H interstitial near the interface between HfO2/SiO2 and Si0.75Ge0.25(001) strained to Si, a-SiO2 region, 1.4 Å from interface 1 (top face of Si0.75Ge0.25(001) facing SiO2), 2×Si at q = +1, 1×Si at q = -1 by HISS (remark: one site in one model; shallow levels aren't counted; its rebonding leaves an atom further out short of a bond; its depth differs with its charge) -> lowest-energy charge state with the Fermi level at the Si0.75Ge0.25 valence band edge 1 e, lowest-energy charge state with the Fermi level at the Si0.75Ge0.25 CBM -1 e
a Si vacancy near the interface of SiO2 on Si0.75Ge0.25(001) strained to Si, 5.0 Å into the Si0.75Ge0.25 from interface 1, at a site bonded to 1 Ge + 3 Si by HSE06 hybrid DFT (remark: one site in one model; shallow levels aren't counted; a nearby site is lower; a lower state of another sort isn't counted) -> lowest-energy charge state with the Fermi level at the Si0.75Ge0.25 valence band edge 1 e, lowest-energy charge state with the Fermi level at the Si0.75Ge0.25 CBM -2 e